r2SCAN predicts that Nb2HfC3 [P-3m1] has a ratio of absorption cross-section to particle volume for a small sphere suspended in water at wavelengths of 400 to 700 nm of 16 μm²/μm³ and a ratio of absorption cross-section to particle volume for a small sphere suspended in water at wavelengths of 700 to 1350 nm of 8.0 μm²/μm³.
r2SCAN predicts that Ni2EuSb2 [I4/mmm] has a mean atoms-in-molecules (AIM) basin volume for Eu of 20.4 Å³, a mean atoms-in-molecules (AIM) basin volume for Ni of 15.2 Å³ and a mean atoms-in-molecules (AIM) basin volume for Sb of 25.9 Å³.
r2SCAN gives ZnPd3Mg5 [P63/mcm] a principal component of the electric field gradient at the palladium site of -1.62 ×10²¹ V/m², an EFG asymmetry (Pd) of 0.18, a magnitude of the Pd quadrupole coupling constant of 25.8 MHz, a highest Pd NQR frequency of 7.69 MHz, a principal component of the electric field gradient at the zinc site of -1.56 ×10²¹ V/m² and an EFG asymmetry (Zn) of 0.00.
r2SCAN predicts that Zn3Sr [Pmmn] has a principal component of the electric field gradient at the strontium site of -2.16 ×10²¹ V/m², an EFG asymmetry (Sr) of 0.99, a magnitude of the Sr quadrupole coupling constant of 15.9 MHz and a highest Sr NQR frequency of 2.43 MHz.
r2SCAN predicts that NpCa2Rb3O6 [C2/m] has a closest Np–O contact distance of 2.17 Å, a closest Ca–O contact distance of 2.40 Å and a closest Rb–O contact distance of 2.84 Å.
r2SCAN+rVV10 gives C10H22I2N10NiS2 [P-1] an average Bader charge of Ni of 1.24 e, an average Bader charge of C of 0.37 e, an average Bader charge of N of -0.92 e, an average Bader charge of H of 0.25 e, an average Bader charge of S of 0.12 e and an average Bader charge of I of -0.73 e.
r2SCAN+rVV10 shifted to the HSE06 gap gives VCo2S3 [P21/m] a static index of refraction (electronic only) of 3.92, an optical permittivity ε_opt of 15.4, a refractive index at 589 nm of 3.67, an optical anisotropy Δn in the long-wavelength limit of 1.715, a birefringence value (Δn) at λ = 589 nm of 0.263 and an optical absorption edge at 1 μm⁻¹ (direct transitions only) of 0.98 eV.
r2SCAN+rVV10 gives BaGeSe3 [C2/m] an effective mass of holes in a direction inclined at 11° to [10−1] of 0.37 m_e, a mh* (∥ b) of 1.6 m_e and an effective mass of holes in a direction inclined at 30° to [101] of 5.3 m_e.